[PBE0-D3(BJ)/SMD//B3LYP-D4] the aqueous cleavage of the Ti-O bond of Ti(OH)3-OTi(OH)3 (a cluster model of TiO2) by H3PO4, 3 further explicit waters, etchant at 1 mol/L, a path on which the metal first binds the new group (remark: this method missed its lab check; includes the metal's uptake of water; the metal may hold too few waters; forms with a further bridge, which can be much lower, were left out): Gibbs energy of the reactant complex relative to the separated reactants (25 °C) = -12.4 kJ/mol, Gibbs energy of the first transition state relative to the separated reactants (Ti-O forms, 25 °C) = -0.1 kJ/mol, Gibbs energy of the first intermediate relative to the separated reactants (with the bond whole and a new group other than water on the metal, 25 °C) = -24.3 kJ/mol, Gibbs energy of the second transition state relative to the separated reactants (Ti-O forms, 25 °C) = -9.0 kJ/mol, Gibbs energy of the second intermediate relative to the separated reactants (with the bond whole and a new group other than water on the metal, 25 °C) = -29.8 kJ/mol, Gibbs energy of the third transition state relative to the separated reactants (H transfer, 25 °C) = 3.0 kJ/mol
[r2SCAN-D4/SMD//B3LYP-D4] the aqueous oxidation of the Ge-H bond of Ge(OH)3-H by peracetic acid, 3 further explicit waters, etchant at 1 mol/L, multistep oxidation (remark: this method missed its lab check): Gibbs energy of the reactant complex relative to the separated reactants (25 °C) = 14.9 kJ/mol, Gibbs energy of the first transition state relative to the separated reactants (Ge-O forms and 2 H transfers, 25 °C) = 45.6 kJ/mol, Gibbs energy of the intermediate relative to the separated reactants (adduct, 25 °C) = 30.2 kJ/mol, Gibbs energy of the second transition state relative to the separated reactants (H-O forms, Ge-H breaks and O-O breaks, 25 °C) = 74.7 kJ/mol, Gibbs energy of the product complex relative to the separated reactants (25 °C) = -362.0 kJ/mol
[r2SCAN-D4/SMD//B3LYP-D4] Si–O bond cleavage in Si(OH)3-OZr(OH)3 (zirconium silicate cluster model) by HF in aqueous solution, 3 further explicit waters, etchant at 1 mol/L, associative path (remark: this method missed its lab check; includes the metal's uptake of water; the metal may hold too few waters; forms with a further bridge, which can be much lower, were left out): Gibbs energy of the reactant complex relative to the separated reactants (25 °C) = -55.7 kJ/mol, Gibbs energy of the first transition state relative to the separated reactants (Si-F forms and H transfer, 25 °C) = 10.0 kJ/mol, Gibbs energy of the intermediate relative to the separated reactants (adduct, 25 °C) = -30.8 kJ/mol, Gibbs energy of the second transition state relative to the separated reactants (Si-O breaks, 25 °C) = -9.9 kJ/mol, Gibbs energy of the product complex relative to the separated reactants (25 °C) = -34.6 kJ/mol
[r2SCAN-D4/SMD//B3LYP-D4] HF-induced scission of the Si–O linkage of Si(OH)3-OH in the aqueous phase, 3 further explicit waters, etchant at 1 mol/L, associative path (remark: this method missed its lab check): Gibbs energy of the reactant complex relative to the separated reactants (25 °C) = 10.9 kJ/mol, Gibbs energy of the first transition state relative to the separated reactants (Si-F forms, 25 °C) = 57.3 kJ/mol, Gibbs energy of the first intermediate relative to the separated reactants (adduct, 25 °C) = 25.2 kJ/mol, Gibbs energy of the second intermediate relative to the separated reactants (adduct, 25 °C) = 16.9 kJ/mol, Gibbs energy of the third transition state relative to the separated reactants (Si-O breaks, 25 °C) = 25.2 kJ/mol, Gibbs energy of the product complex relative to the separated reactants (25 °C) = -6.7 kJ/mol
[LC-ωPBE-D3(BJ)/SMD//B3LYP-D4] Si–Ge bond cleavage in Si(GeH3)(OH)2-GeH3 (SiGe cluster model) by two HF molecules in aqueous solution, 3 further explicit waters, etchant at 1 mol/L, its parts already together, associative path (remark: this method missed its lab check): Gibbs energy of the reactant complex relative to the separated reactants (25 °C) = 24.8 kJ/mol, Gibbs energy of the first transition state relative to the separated reactants (Si-F forms, 25 °C) = 60.5 kJ/mol, Gibbs energy of the first intermediate relative to the separated reactants (adduct, 25 °C) = 51.6 kJ/mol, Gibbs energy of the second transition state relative to the separated reactants (Si-Ge breaks, 25 °C) = 86.0 kJ/mol, Gibbs energy of the second intermediate relative to the separated reactants (with the bond broken and a new group on the center, 25 °C) = 64.1 kJ/mol, Gibbs energy of the third transition state relative to the separated reactants (2 H transfers, 25 °C) = 68.4 kJ/mol
[ωB97M-V/C-PCM//B3LYP-D4] Si-O bond-breaking step in wet etching of SiO2 (modeled by the Si(OSiH3)3-OSiH3 cluster) by liquid water, 3 further explicit waters, in pure water, associative path (remark: this method missed its lab check): Gibbs energy of the reactant complex relative to the separated reactants (25 °C) = 32.1 kJ/mol, Gibbs energy of the first intermediate relative to the separated reactants (adduct, 25 °C) = 66.2 kJ/mol, Gibbs energy of the second intermediate relative to the separated reactants (adduct, 25 °C) = 97.5 kJ/mol, Gibbs energy of the product complex relative to the separated reactants (25 °C) = 36.4 kJ/mol
[LC-ωPBE-D3(BJ)/SMD//B3LYP-D4] wet-etch step in which aqueous OH⁻ breaks the Ge-Si bond of the SiGe cluster model GeH2(SiH3)-SiH3, 3 further explicit waters, etchant at 1 mol/L, direct path with no adduct (remark: this method missed its lab check): Gibbs energy of the reactant complex relative to the separated reactants (25 °C) = 35.0 kJ/mol, Gibbs energy of the intermediate relative to the separated reactants (with the bond broken and a new group on the center, 25 °C) = 124.3 kJ/mol, Gibbs energy of the second transition state relative to the separated reactants (H transfer, 25 °C) = 131.8 kJ/mol, Gibbs energy of the product complex relative to the separated reactants (25 °C) = 34.7 kJ/mol
[r2SCAN-D4/SMD//B3LYP-D4] reaction in water in which HO2⁻ oxidizes the Ge-H bond of Ge(SiH3)3-H (a molecular model of SiGe), 3 further explicit waters, etchant at 1 mol/L, one-step oxidation (remark: this method missed its lab check): Gibbs energy of the reactant complex relative to the separated reactants (25 °C) = 24.8 kJ/mol, Gibbs energy of the transition state relative to the separated reactants (Ge-O forms, H-O forms, Ge-H breaks and O-O breaks, 25 °C) = 65.7 kJ/mol, Gibbs energy of the product complex relative to the separated reactants (25 °C) = -330.4 kJ/mol
[r2SCAN-D4/SMD//B3LYP-D4] aqueous oxidation of the Si-Si bond of Si(SiH3)F2-SiH3 (a cluster model of silicon) by H2O2 with F⁻, 3 further explicit waters, etchant at 1 mol/L, its parts already together, multistep oxidation (remark: this method missed its lab check): Gibbs energy of the reactant complex relative to the separated reactants (25 °C) = 19.2 kJ/mol, Gibbs energy of the first transition state relative to the separated reactants (Si-O forms and 2 H transfers, 25 °C) = 7.9 kJ/mol, Gibbs energy of the intermediate relative to the separated reactants (adduct, 25 °C) = -2.3 kJ/mol, Gibbs energy of the second transition state relative to the separated reactants (Si-O forms, Si-Si breaks, O-O breaks and 3 H transfers, 25 °C) = -3.7 kJ/mol, Gibbs energy of the product complex relative to the separated reactants (25 °C) = -553.0 kJ/mol
[ωB97M-V/C-PCM//B3LYP-D4] wet-etch step in which H2SO4 in water breaks the Si-O bond of the SiO2 cluster model Si(OH)3-OSi(OH)3, 3 further explicit waters, etchant at 1 mol/L, its parts already together, associative path (remark: this method missed its lab check): Gibbs energy of the reactant complex relative to the separated reactants (25 °C) = 4.1 kJ/mol, Gibbs energy of the first transition state relative to the separated reactants (Si-O forms and H transfer, 25 °C) = 60.5 kJ/mol, Gibbs energy of the first intermediate relative to the separated reactants (adduct, 25 °C) = 55.0 kJ/mol, Gibbs energy of the second transition state relative to the separated reactants (H transfer, 25 °C) = 66.1 kJ/mol, Gibbs energy of the second intermediate relative to the separated reactants (adduct, 25 °C) = 51.8 kJ/mol, Gibbs energy of the product complex relative to the separated reactants (25 °C) = 22.8 kJ/mol
[r2SCAN-D4/SMD//B3LYP-D4] reaction in water of the HF2⁻ anion with the silicon nitride model compound Si(NH2)3-NH2 to break the Si–N bond, 3 further explicit waters, etchant at 1 mol/L, associative path (remark: this method missed its lab check): Gibbs energy of the reactant complex relative to the separated reactants (25 °C) = 7.6 kJ/mol, Gibbs energy of the first transition state relative to the separated reactants (Si-F forms, 25 °C) = 25.2 kJ/mol, Gibbs energy of the first intermediate relative to the separated reactants (adduct, 25 °C) = -32.0 kJ/mol, Gibbs energy of the second intermediate relative to the separated reactants (adduct, 25 °C) = -32.3 kJ/mol, Gibbs energy of the second transition state relative to the separated reactants (Si-N breaks, 25 °C) = -6.5 kJ/mol, Gibbs energy of the product complex relative to the separated reactants (25 °C) = -74.3 kJ/mol
[LC-ωPBE-D3(BJ)/SMD//B3LYP-D4] Hf-O bond-breaking reaction in wet etching of Hf silicate by aqueous H3PO4 (cluster model HfF3-OSi(OH)3), 3 further explicit waters, etchant at 1 mol/L, a path on which the metal first binds the new group (remark: this method missed its lab check; includes the metal's uptake of water; the metal may hold too few waters; forms with a further bridge, which can be much lower, were left out): Gibbs energy of the reactant complex relative to the separated reactants (25 °C) = -78.1 kJ/mol, Gibbs energy of the first intermediate relative to the separated reactants (with the bond whole and a new group other than water on the metal, 25 °C) = -41.3 kJ/mol, Gibbs energy of the second intermediate relative to the separated reactants (with the bond whole and a new group other than water on the metal, 25 °C) = -98.5 kJ/mol, Gibbs energy of the third transition state relative to the separated reactants (H transfer, 25 °C) = -82.4 kJ/mol, Gibbs energy of the third intermediate relative to the separated reactants (with the bond whole and a new group other than water on the metal, 25 °C) = -87.5 kJ/mol, Gibbs energy of the product complex relative to the separated reactants (25 °C) = -95.8 kJ/mol
[r2SCAN-D4/SMD//B3LYP-D4] B–O bond scission by H3PO4(aq) in the B(OH)2-OSi(OH)3 cluster model of borosilicate glass, 2 further explicit waters, etchant at 1 mol/L, associative path (remark: this method missed its lab check): Gibbs energy of the reactant complex relative to the separated reactants (25 °C) = 4.2 kJ/mol, Gibbs energy of the first transition state relative to the separated reactants (B-O forms, 25 °C) = 27.1 kJ/mol, Gibbs energy of the first intermediate relative to the separated reactants (adduct, 25 °C) = 18.3 kJ/mol, Gibbs energy of the second intermediate relative to the separated reactants (adduct, 25 °C) = 37.3 kJ/mol, Gibbs energy of the third transition state relative to the separated reactants (B-O breaks, 25 °C) = 49.2 kJ/mol, Gibbs energy of the product complex relative to the separated reactants (25 °C) = 22.5 kJ/mol
[LC-ωPBE-D3(BJ)/SMD//B3LYP-D4] the aqueous cleavage of the Si-Si bond of Si(SiH3)F2-SiH3 (a cluster model of silicon) by HF, 3 further explicit waters, etchant at 1 mol/L, associative path (remark: this method missed its lab check): Gibbs energy of the reactant complex relative to the separated reactants (25 °C) = 23.8 kJ/mol, Gibbs energy of the first transition state relative to the separated reactants (Si-F forms and H transfer, 25 °C) = 24.7 kJ/mol, Gibbs energy of the intermediate relative to the separated reactants (adduct, 25 °C) = 19.0 kJ/mol, Gibbs energy of the second transition state relative to the separated reactants (Si-Si breaks and 2 H transfers, 25 °C) = 87.9 kJ/mol, Gibbs energy of the product complex relative to the separated reactants (25 °C) = -86.5 kJ/mol
[ωB97M-V/C-PCM//B3LYP-D4] aqueous oxidation of the Si-Si bond of Si(SiH3)(CH3)(OH)-SiH3 (a cluster model of silicon with carbon) by HO2⁻, 3 further explicit waters, etchant at 1 mol/L, multistep oxidation (remark: this method missed its lab check): Gibbs energy of the reactant complex relative to the separated reactants (25 °C) = -13.7 kJ/mol, Gibbs energy of the first transition state relative to the separated reactants (Si-O forms, 25 °C) = 24.0 kJ/mol, Gibbs energy of the intermediate relative to the separated reactants (adduct, 25 °C) = 8.4 kJ/mol, Gibbs energy of the second transition state relative to the separated reactants (Si-O forms, Si-Si breaks, O-O breaks and H transfer, 25 °C) = 15.5 kJ/mol, Gibbs energy of the product complex relative to the separated reactants (25 °C) = -548.1 kJ/mol
[LC-ωPBE-D3(BJ)/SMD//B3LYP-D4] Si-Ge bond oxidation in an aqueous medium with H2O2 as the oxidizing agent (SiGe represented by a SiHF2-GeH3 cluster), 3 further explicit waters, etchant at 1 mol/L, multistep oxidation (remark: this method missed its lab check): Gibbs energy of the reactant complex relative to the separated reactants (25 °C) = 30.6 kJ/mol, Gibbs energy of the first transition state relative to the separated reactants (Si-O forms and H transfer, 25 °C) = 33.5 kJ/mol, Gibbs energy of the intermediate relative to the separated reactants (adduct, 25 °C) = 33.3 kJ/mol, Gibbs energy of the second transition state relative to the separated reactants (Ge-O forms, Si-Ge breaks, O-O breaks and H transfer, 25 °C) = 78.1 kJ/mol, Gibbs energy of the product complex relative to the separated reactants (25 °C) = -443.6 kJ/mol
[PBE0-D3(BJ)/SMD//B3LYP-D4] wet-etch step in which aqueous HF2⁻ breaks the Si-Ge bond of the SiGe cluster model Si(GeH3)F2-GeH3, 3 further explicit waters, etchant at 1 mol/L, associative path (remark: this method missed its lab check): Gibbs energy of the reactant complex relative to the separated reactants (25 °C) = 29.1 kJ/mol, Gibbs energy of the first intermediate relative to the separated reactants (adduct, 25 °C) = 8.7 kJ/mol, Gibbs energy of the second transition state relative to the separated reactants (Si-F forms and H transfer, 25 °C) = 43.0 kJ/mol, Gibbs energy of the second intermediate relative to the separated reactants (adduct, 25 °C) = 22.8 kJ/mol, Gibbs energy of the third transition state relative to the separated reactants (Si-Ge breaks, 25 °C) = 45.9 kJ/mol, Gibbs energy of the third intermediate relative to the separated reactants (with the bond broken and a new group on the center, 25 °C) = 11.6 kJ/mol
[ωB97M-V/SMD//B3LYP-D4] Si-Ge bond oxidation in an aqueous medium with H2O2 as the oxidizing agent (SiGe represented by a SiH2(GeH3)-GeH3 cluster), 3 further explicit waters, etchant at 1 mol/L, multistep oxidation (remark: this method missed its lab check): Gibbs energy of the reactant complex relative to the separated reactants (25 °C) = 30.6 kJ/mol, Gibbs energy of the intermediate relative to the separated reactants (adduct, 25 °C) = 106.2 kJ/mol, Gibbs energy of the second transition state relative to the separated reactants (Ge-O forms, Si-Ge breaks, O-O breaks and H transfer, 25 °C) = 129.0 kJ/mol, Gibbs energy of the product complex relative to the separated reactants (25 °C) = -393.2 kJ/mol
[ωB97M-V/SMD//B3LYP-D4] aqueous cleavage of the B-O bond of [B(OH)F2-OSiH3]⁻ (a cluster model of borosilicate glass) by acid hydrolysis with H3O⁺, 3 further explicit waters, etchant at 1 mol/L, dissociative path (remark: this method missed its lab check): Gibbs energy of the reactant complex relative to the separated reactants (25 °C) = 4.5 kJ/mol, Gibbs energy of the first transition state relative to the separated reactants (B-O breaks, 25 °C) = 52.9 kJ/mol, Gibbs energy of the intermediate relative to the separated reactants (with the bond broken and nothing in its place, 25 °C) = 47.7 kJ/mol, Gibbs energy of the product complex relative to the separated reactants (25 °C) = 15.3 kJ/mol
[ωB97M-V/C-PCM//B3LYP-D4] aqueous cleavage of the Si-Si bond of SiH2(OH)-SiH2PH2 (a cluster model of phosphorus-doped silicon) by OH⁻, 3 further explicit waters, etchant at 1 mol/L, associative path (remark: this method missed its lab check): Gibbs energy of the reactant complex relative to the separated reactants (25 °C) = -14.4 kJ/mol, Gibbs energy of the first transition state relative to the separated reactants (Si-O forms and 2 H transfers, 25 °C) = 31.4 kJ/mol, Gibbs energy of the first intermediate relative to the separated reactants (adduct, 25 °C) = 9.4 kJ/mol, Gibbs energy of the second intermediate relative to the separated reactants (with the bond broken and a new group on the center, 25 °C) = -25.7 kJ/mol, Gibbs energy of the third transition state relative to the separated reactants (H transfer, 25 °C) = -15.8 kJ/mol, Gibbs energy of the product complex relative to the separated reactants (25 °C) = -107.9 kJ/mol
[ωB97M-V/C-PCM//B3LYP-D4] H3PO4-assisted aqueous reaction Si(NHSiH3)(OSiH3)(OH)-OSiH3 + H2O (Si–O cleavage, Si oxynitride cluster model), 3 further explicit waters, etchant at 1 mol/L, associative path (remark: this method missed its lab check): Gibbs energy of the reactant complex relative to the separated reactants (25 °C) = 36.2 kJ/mol, Gibbs energy of the first transition state relative to the separated reactants (Si-O forms, 25 °C) = 65.5 kJ/mol, Gibbs energy of the first intermediate relative to the separated reactants (adduct, 25 °C) = 65.9 kJ/mol, Gibbs energy of the second transition state relative to the separated reactants (2 H transfers, 25 °C) = 69.0 kJ/mol, Gibbs energy of the second intermediate relative to the separated reactants (adduct, 25 °C) = 39.2 kJ/mol, Gibbs energy of the third transition state relative to the separated reactants (2 H transfers, 25 °C) = 96.9 kJ/mol
[LC-ωPBE-D3(BJ)/SMD//B3LYP-D4] Si–C bond scission by water in the low-k SiOCH cluster model Si(OH)F2–CH3 under aqueous conditions, 3 further explicit waters, in pure water, associative path (remark: this method missed its lab check): Gibbs energy of the reactant complex relative to the separated reactants (25 °C) = 16.3 kJ/mol, Gibbs energy of the first transition state relative to the separated reactants (Si-O forms, 25 °C) = 48.9 kJ/mol, Gibbs energy of the intermediate relative to the separated reactants (adduct, 25 °C) = 42.9 kJ/mol, Gibbs energy of the second transition state relative to the separated reactants (Si-C breaks and 2 H transfers, 25 °C) = 162.3 kJ/mol, Gibbs energy of the product complex relative to the separated reactants (25 °C) = -68.9 kJ/mol
[DLPNO-CCSD(T)/CBS//B3LYP-D4 plus ωB97M-V/SMD solvation] Si–O bond cleavage in Si(OH)3-OSiH3 (SiO2 cluster model) by two HF molecules in aqueous solution, 3 further explicit waters, etchant at 1 mol/L, its parts already together, associative path (remark: this method missed its lab check): Gibbs energy of the reactant complex relative to the separated reactants (25 °C) = 29.6 kJ/mol, Gibbs energy of the first transition state relative to the separated reactants (Si-F forms and H transfer, 25 °C) = 66.6 kJ/mol, Gibbs energy of the first intermediate relative to the separated reactants (adduct, 25 °C) = 50.7 kJ/mol, Gibbs energy of the second transition state relative to the separated reactants (3 H transfers, 25 °C) = 59.2 kJ/mol, Gibbs energy of the second intermediate relative to the separated reactants (adduct, 25 °C) = 44.8 kJ/mol, Gibbs energy of the product complex relative to the separated reactants (25 °C) = 11.2 kJ/mol
[ωB97M-V/C-PCM//B3LYP-D4] reaction Si(SiH3)F2-SiH3 + OH⁻ (Si-Si cleavage, aqueous, Si cluster model), 3 further explicit waters, etchant at 1 mol/L, associative path (remark: this method missed its lab check): Gibbs energy of the reactant complex relative to the separated reactants (25 °C) = 24.2 kJ/mol, Gibbs energy of the first transition state relative to the separated reactants (Si-O forms and 2 H transfers, 25 °C) = 31.9 kJ/mol, Gibbs energy of the first intermediate relative to the separated reactants (adduct, 25 °C) = -59.1 kJ/mol, Gibbs energy of the second transition state relative to the separated reactants (Si-Si breaks, 25 °C) = -19.5 kJ/mol, Gibbs energy of the second intermediate relative to the separated reactants (with the bond broken and a new group on the center, 25 °C) = -29.8 kJ/mol, Gibbs energy of the third transition state relative to the separated reactants (2 H transfers, 25 °C) = -21.1 kJ/mol